First-principles data

* Ru3Co5Zr6Mg2 (space group Pm): MACE-MPA-0 (machine-learned potential) energy of mixing from MgZr3Ru4 and MgZr3Co4 in the R-3m structure 2.393 meV/atom